Simulation summary

* β-Si₃N₄(0001) passivated by 6.0 NH₂ and 6.0 NH per nm², etch step (*N)2(*NH)SiF + H2O(g) → (*N)(*NH)SiF(OH) + *NH (H2O breaking the Si-N back bond (to *N)), 1.50 nm² cell: ωB97M-V//r²SCAN+rVV10 (remark: not checked against measurements) adsorption energy before reaction (negative if bound) -0.42 eV, reaction energy (from the separated reactants to the product) 0.37 eV, reaction energy (from the separated reactants to the product, at the best site found) -0.05 eV
* bare Mo(110) surface, ordered monolayer of the alcohol C18H38O (R-OH → RO* + ½ H2, R = octadecyl): r²SCAN+rVV10 on rev-vdW-DF2 geometries (remark: this kind of calculation missed its lab check) packing density with the lowest energy per molecule (out of 3.58, 4.09 and 4.77) 3.58 molecules/nm²
* the second transition state in the aqueous cleavage of the Si-N bond of Si(NH2)3-N(CH3)SiH3 (a cluster model of SiCN) by HF2⁻, 3 further explicit waters, etchant at 1 mol/L, associative path; at this point: H transfer: ωB97M-V/SMD//B3LYP-D4 Si-N Wiberg bond order (bond to the leaving group) 0.48, intrinsic atomic orbital charge on the central Si 1.76 e, intrinsic atomic orbital charge on the leaving N -0.88 e
* bare Ir(111), surface Ir atom (bonded to 9 Ir, and to I of the adsorbate; level with the adsorbate-free surface's top heavy atom; one of 6 alike) beside reacted SiH2I2 (split into SiH (on Ir), H (on Ir) and 2 × I (on Ir)), coverage 0.98 per nm²: PBEsol ΔSCF on r²SCAN+rVV10 geometries (remark: its lab check passed, but had no case like this; other products may be lower) core-level Ir 4f7/2 binding energy (from the Fermi level, calibrated to one measured line) 60.47 eV, core-level Ir 4f7/2 binding-energy shift (relative to the substrate's own line) -0.34 eV